DFT results

The (001) surface plane of Sr2PdO3 [Immm] (6.4 Å thick) was studied in GGA-PBE, where its E_vac − E_CBM equals 2.56 eV.